compound, symmetry, system, theory, remark, work function [eV]
AgIn5Sb, I4mm, "(100) surface, 6.6 Å film", DFT (LDA), "doubtful: the cells may differ in a second way, such as a distortion that only some of them made, so their differences needn't come from the stated change", 4.00